Calculations on the reaction SiCH3* → CH3* + Si* on Si/Ti-terminated C54-TiSi2(131) (axes a < b < c) with rev-vdW-DF2 yield a TS C···Si distance (bond cleavage) of 3.08 Å, a TS imaginary mode frequency with a frozen slab (absolute value) of 80 cm⁻¹, a transition-state net Bader charge of the adsorbate of -0.54 e and a zero-point energy contribution to the forward activation barrier of -0.09 eV. Calculations on the dissociation of adsorbed SiH₃CH₃ into adsorbed CH₃ and SiH₃ on Si-terminated TaSi₂(101̄2) with 17.7 preadsorbed Ta atoms per nm² (1.53 nm² cell) with rev-vdW-DF2 (remark: the layer has a lower arrangement that the search missed; the barrier may be too high, as the path starts above the reactants' lowest state) yield a TS C···Si distance (bond cleavage) of 2.52 Å, a TS imaginary mode frequency with a frozen slab (absolute value) of 194 cm⁻¹, a transition-state net Bader charge of the adsorbate of -1.25 e and a zero-point energy contribution to the forward activation barrier of -0.06 eV. With rev-vdW-DF2, we obtain for Si(CH₃)₃(OC(CF₃)(CHC(CF₃)(O)))* dissociation to CH₃* + Si(CH₃)₂(OC(CF₃)(CHC(CF₃)(O)))* on the (111) facet of copper a TS C···Si distance (bond cleavage) of 2.42 Å, a TS imaginary mode frequency with a frozen slab (absolute value) of 141 cm⁻¹, a transition-state net Bader charge of the adsorbate of -0.95 e and a zero-point energy contribution to the forward activation barrier of -0.05 eV.